DFT results

compound, symmetry, theory, calculated bandgap [eV]
Mg2LaZn2, I4/mmm, HSE06, 0.00